First-principles data

Calculations on the initial uptake of tricarbonyl(trimethylenemethane)ruthenium after the inhibitor hexanethiol (100 Pa; a full layer wherever it stays) on bare TiN(100) versus amorphous SiO2 with 4.1 OH per nm² (precursor at 10 Pa) with transition-state theory on r2SCAN+rVV10 (no better than guessing on published processes) (remark: this method missed its lab check on sticking probabilities; first steps on ideal surfaces, not a film's selectivity; one patch of a glass that a learned potential made; the limits are for a further step that takes 1 s or no time; the reference surface relaxed to a lower form; the slab has a lower form; this approach missed its lab check on selectivity; uptake on TiN(100) may be too low) yield a lower bound on log₁₀(r_TiN(100)/r_SiO2) at 250 °C of -61.7, a lower bound on log₁₀(r_TiN(100)/r_SiO2) at 350 °C of -51.9, an upper estimate of the log10 relative uptake rate, TiN (100) versus SiO2, at 250 °C of -60.2 and an upper estimate of the log10 relative uptake rate, TiN (100) versus SiO2, at 350 °C of -48.6.